First-principles data

Nb8N (P42/mnm)
functional: OFR2
density of states N(E) averaged over approximately EF ± 0.4 eV: 0.908 states/eV per atom